formula, symmetry, case, method, result
TlTaB2O6, Pmn21, -, r2SCAN, magnetic moment 0.00 μB/atom
LiBaTeF, P4/nmm, -, "r2SCAN, of the electrons alone, at long wavelengths", refractive index anisotropy (Δn) 0.131; optical index n 2.085
Ba4Pd4P3, R3, -, r2SCAN, root mean square Fermi velocity 1.83 10⁵ m/s
K2NaCu3As2, R-3m, "temperature: 600, bands: hse06, doping: 20", r2SCAN's bands fitted to HSE06's (with spin-orbit coupling), "band gap Eg used in the calculation (HSE06 including spin–orbit interaction, overlap counted as negative) 1.74 eV"